GaRhZr (P6̄2m) was studied in hybrid DFT (HSE06), where its DOS within ~0.2 eV of E_F equals 0.479 states/eV per atom.

rock-salt titanium carbide was studied in DFT (PBEsol), where its DOS within ~0.2 eV of E_F equals 0.149 states/eV per atom.